compound  space group  case  functional  remark  result
low quartz (silica)  -  carbon–vacancy complex (C_O–Vac_O), total magnetization (μB): 1 for q = -1, 0 for q = -2  DD-r2SCAN + one-dimensional multiphonon theory with HSE06 coupling  the repulsion is overstated; such values missed their lab check badly, and real capture can be far faster  σn (direct multiphonon, 300 K, q = -1) 3e-19 cm²
cassiterite (tin dioxide)  -  bismuth on the tin site, total magnetization (μB): 0 for q = +1, 1 for q = 0  HSE06 + one-dimensional multiphonon theory  other routes probably dominate; such values missed their lab check badly, and real capture can be far faster  direct NMP hole capture cross section, 300 K, charge state 0 2.7e-22 cm²; direct NMP hole capture cross section, 150 K, charge state 0 1.1e-22 cm²; direct NMP hole capture cross section, 450 K, charge state 0 1.1e-21 cm²; direct multiphonon rate coefficient for hole capture at T = 300 K into the defect with initial charge q = 0 2.7e-15 cm³/s; Ea of the hole-capture cross-section σp(T) around 300 K (initial charge state q = 0) 0.07 eV
4H-silicon carbide  -  zinc on the silicon site, h Si site, moment 2 μB for q = 0 and 1 μB for q = -1, metastable structure for q = 0 and -1  HISS + one-dimensional multiphonon theory with HSE06 coupling  the spin is unsure; from an extrapolated curve; other routes probably dominate; such values missed their lab check badly, and real capture can be far faster  direct NMP hole capture cross section, 300 K, charge state -1 2.1e-15 cm²
alpha-gallium nitride  -  phosphorus–fluorine complex (P_N–F_i), total magnetization (μB): 1 for q = 0, 0 for q = -1  r2SCAN + one-dimensional multiphonon theory with HSE06 coupling  one charge is never the lowest (negative U); from an extrapolated curve; near or past the s-wave limit, so it only shows fast capture; such values missed their lab check badly, and real capture can be far faster  direct NMP hole capture cross section, 300 K, charge state -1 3.3e-13 cm²
wurtzite BeO  P63mc  Li on Be's site, net spin 2 μB at charge +1 and 1 μB at charge 0  HISS + one-dimensional multiphonon theory with HSE06 coupling  such values missed their lab check badly, and real capture can be far faster  direct NMP hole capture cross section, 300 K, charge state 0 5.5e-17 cm²
A-type lanthanum oxide  -  cobalt on the lanthanum site, total magnetization (μB): 4 for q = 0, 3 for q = -1  HISS + one-dimensional multiphonon theory with HSE06 coupling  the host also self-traps holes; from an extrapolated curve; other routes probably dominate; such values missed their lab check badly, and real capture can be far faster  direct NMP hole capture cross section, 300 K, charge state -1 2.9e-17 cm²
zinc-blende indium phosphide  -  bismuth on the indium site, total magnetization (μB): 0 for q = +2, 1 for q = +1  r2SCAN + one-dimensional multiphonon theory with HSE06 coupling  from an extrapolated curve; other routes probably dominate; such values missed their lab check badly, and real capture can be far faster  σn (direct multiphonon, 300 K, q = +2) 8.9e-22 cm²
zinc-blende gallium phosphide  -  niobium on the gallium site, total magnetization (μB): 2 for q = 0, 1 for q = -1  DD-r2SCAN + one-dimensional multiphonon theory with HSE06 coupling  the spin is unsure; from an extrapolated curve; such values missed their lab check badly, and real capture can be far faster  σn (direct multiphonon, 300 K, q = 0) 2.1e-15 cm²
tetragonal germanium dioxide  -  copper on the germanium site, total magnetization (μB): 2 for q = -1, 1 for q = -2  HISS + one-dimensional multiphonon theory with HSE06 coupling  from an extrapolated curve; such values missed their lab check badly, and real capture can be far faster  σn (direct multiphonon, 300 K, q = -1) 1.1e-20 cm²
bixbyite indium oxide  Ia-3, No. 206  manganese on the indium site, 6-fold O-coordinated In site, mean distance 2.19 Å, total magnetic moment 3 μB for q = +1 and 4 μB for q = 0, metastable configuration for q = +1  r2SCAN + one-dimensional multiphonon theory with HSE06 coupling  the host also self-traps holes; from an extrapolated curve; such values missed their lab check badly, and real capture can be far faster  direct NMP hole capture cross section, 300 K, charge state 0 5.7e-16 cm²
cubic yttrium oxide  -  fluorine on the oxygen site, total spin moment of 1 μB in the 0 charge state and 0 μB in the -1 charge state, with a metastable structure in the 0 charge state  HSE06 + one-dimensional multiphonon theory  it has rearranged away from the named sites; such values missed their lab check badly, and real capture can be far faster  σn (direct multiphonon, 300 K, q = 0) 6.6e-14 cm²; σn (direct multiphonon, 150 K, q = 0) 9.1e-14 cm²; σn (direct multiphonon, 450 K, q = 0) 5.3e-14 cm²; direct multiphonon rate coefficient for electron capture at T = 300 K into the defect with initial charge q = 0 1.1e-06 cm³/s; Ea of the electron capture cross section around 300 K, defect initially in charge state 0 -0.01 eV
wurtzite zinc oxide  -  platinum on the zinc site, total magnetization (μB): 1 for q = +1, 0 for q = 0  HISS + one-dimensional multiphonon theory with HSE06 coupling  the spin is unsure; near or past the s-wave limit, so it only shows fast capture; such values missed their lab check badly, and real capture can be far faster  σn (direct multiphonon, 300 K, q = +1) 2.6e-13 cm²